First-principles data

Q: What does HSE03 give for AgTi (Pmma) (+2.4% biaxial strain in the (010) plane)?
A: The theoretical electronic band gap is 0.00 eV.

Q: What does vdW-DF2 give for Ti₂ZrO (Cmmm)?
A: The density of states within about 0.4 eV of the Fermi energy is 0.694 states/eV per atom.

Q: What does DFT-LDA give for Hf₄S₅Te₃ (P3m1)?
A: The heat of formation is -1.34 eV atom⁻¹.

Q: What does PET-OMat-S (machine-learned potential) give for SnZnRhRu (F4̄3m) (remark: without LO-TO splitting)?
A: The top zone-centre optical mode is 197 cm⁻¹.

Task: estimate the GGA-PBEsol result for LaSr₂Si₆ (P6/mmm).
Answer: density 4.111 g/cm3, mean NN distance 2.661 Å, lattice constant a 7.154 Å, c-axis lattice parameter 4.399 Å and average nearest-neighbor distance at the 12-coordinate Sr site 3.250 Å

Q: What does LAK give for Hf₄N (Pm3̄m)?
A: The heat of formation is -0.72 eV atom⁻¹.

Q: What does GAM give for Na₂GeN₂ (I4/mmm)?
A: The theoretical electronic band gap is 0.61 eV.

Q: What does HSE06 hybrid DFT give for Mo₃W₅ (Pm)?
A: The density of states within about 0.2 eV of the Fermi energy is 0.299 states/eV per atom.

Q: What does r2SCAN meta-GGA give for Sr₄N₂ClI (R3̄m)?
A: The min. optical phonon freq. at Γ (imag. as negative) is 44.42 cm⁻¹, the κl,avg (300 K) is 2.971 W/(m·K), the lattice thermal conductivity perpendicular to the c axis at room temperature is 3.777 W/(m·K), the c-axis component of the lattice thermal conductivity tensor at room temperature is 1.359 W/(m·K) and the average κL at room temperature (isotopically pure) is 2.991 W/(m·K).

Q: What does PET-OMAD-S (machine-learned potential) give for NbCu₃S₂Te₂ (Cmm2)?
A: The heat of formation is -0.43 eV atom⁻¹.

Q: What does DFT-LDA give for AuCs₂Cl (P4/mmm)?
A: The volume is 30.9 A^3/atom.

Task: estimate the GGA-PBEsol result for Pb₂FrF₅ (I4/mmm).
Answer: CBM effective mass 0.40 mₑ

Q: What does HSE06 hybrid DFT give for AuAsS (Pnma)?
A: The volume is 22.8 A^3/atom.

Task: estimate the HSE06 hybrid DFT result for Bi₂CaSrBa₂Br₂ (R3m) (remark: doubtful: it includes the strain energy of another functional's geometry).
Answer: mixing enthalpy with respect to R3̄m BaCaBiBr and R3̄m BaSrBiBr 5.500 meV/atom

Task: estimate the LAK result for RhRbTe₂ (R3̄m).
Answer: volume 31.0 A^3/atom

Q: What does HSE06 hybrid DFT give for Cd₂Mg₂S₃Se (P3m1) (remark: without LO-TO splitting)?
A: The top zone-centre optical mode is 369 cm⁻¹.

Task: estimate the GGA-PBEsol result for GaNiPd₂ (P4/mmm).
Answer: heat of formation -0.40 eV atom⁻¹

Task: estimate the r²SCAN-L result for B2 MnNi (+3% uniaxial strain along [111]).
Answer: theoretical electronic band gap 0.00 eV
Measurements on unstrained MnNi (L1_0, P4/mmm) find a band gap of 0 eV (a metal, no gap).

Task: estimate the r2SCAN meta-GGA result for 21R-SiC (R3m) (+3.6% uniaxial strain along [1-100], other dimensions held).
Answer: ε(0) 10.1
When unstrained SiC (6H, P63mc) is measured, the static permittivity is 9.7.

Task: estimate the r2SCAN meta-GGA result for ZnCu₂I₄ (I4̄2m).
Answer: harmonic mean of the directional hole effective masses 0.698 mₑ

Q: What does PBEsol+D3(BJ) give for ZnLi₂GeTe₄ (I4̄2m)?
A: The theoretical smallest valence-to-conduction band gap at the same k-point is 0.495 eV.

Q: What does GGA-PBEsol give for MgCdHg3S5 (R3m)?
A: The min. optical phonon freq. at Γ (imag. as negative) is 19.90 cm⁻¹.

Q: What does r2SCAN meta-GGA give for In2Al5As6Sb (R3m) (-2.25% biaxial strain in the (0001) plane, other dimensions held)?
A: The E_strain is 13.53 meV/atom and the half-trace of the in-plane stress tensor (compression negative) is -3.915 GPa.

Q: What does PET-OMAD-S+D3(BJ) (machine-learned potential) give for Zn₄CdSSe₄ (I4̄m2) (remark: without LO-TO splitting)?
A: The top zone-centre optical mode is 303 cm⁻¹.